Ti3Nb2Ru3 (#65)
functional: DFT (PBEsol)
density of states within about 0.2 eV of the Fermi level: 0.698 states/eV per atom

ScPb2TaO6 (#14), under an applied pressure of 6 GPa
functional: optB88-vdW
remark: doubtful: it includes the strain energy of another functional's geometry
enthalpy relative to the Fm-3m structure: -27.34 meV/atom

Fe2SnSi (#123)
functional: MACE-MPA-0 (machine-learned potential)
elastic constant C44: 64.93 GPa
Poisson's ratio (Hill average): 0.288
longitudinal speed of sound in a polycrystal: 4.788 km/s
transverse speed of sound in a polycrystal: 2.611 km/s
elastic Debye temperature: 371.7 K

V2AgO6 (#2)
functional: TM
remark: doubtful: it includes the strain energy of another functional's geometry
formation energy: -1.80 eV/atom

Ta2V2HfCr7Mo4 (I-42m)
functional: DFT (PBEsol)
formation energy: 0.07 eV/atom

CoPtNi5 (#160)
functional: DFT (PBEsol)
net magnetic moment: 0.73 μB/atom

WMo2Ni (R-3m)
functional: PBEsol+DMFT
largest lasting moment of a d shell in the paramagnet: 0.107 μB
largest instantaneous moment of a d shell: 1.766 μB
mass enhancement of the quasiparticles: 1.180

MgBeCd2Te4 (#156), lattice fixed to that of MgBeZn2Te4
functional: PET-MAD-S 1.6 (machine-learned potential)
bulk modulus: 64 GPa

SnMoO4 (#109)
functional: r2SCAN meta-GGA
volume: 11.8 Å³/atom

Sr2WAgO6 (#12)
functional: DFT (PBEsol)
density of states within about 0.2 eV of the Fermi level: 0.302 states/eV per atom

TiWMn4 (#164)
functional: MACE-MPA-0 (machine-learned potential)
formation energy: -0.24 eV/atom

Ta8Ru3Cu (#123)
functional: r2SCAN meta-GGA
formation energy: -0.21 eV/atom

Ba2Au5BiSb2 (#115)
functional: DFT-LDA
remark: doubtful: it includes the strain energy of another functional's geometry
formation energy: -0.40 eV/atom

Bi4Ge3O12 (I4/mmm), +4.5% uniaxial strain along [110], other dimensions held
functional: r2SCAN+D3(BJ)
mean distance to the nearest neighbour: 2.018 Å
shortest distance from O to its first shell of neighbours: 1.755 Å
longest distance from O to its first shell of neighbours: 2.296 Å

LaCoIn5 (#123), applied [100]–[001] shear of +2.25%
functional: r2SCAN meta-GGA
density of states within about 0.2 eV of the Fermi level: 0.368 states/eV per atom
energy relative to the unstrained cell: 1.233 meV/atom
shear stress: 0.753 GPa

Pd4Al3Ga3 (#7)
functional: r2SCAN meta-GGA
formation energy: -0.67 eV/atom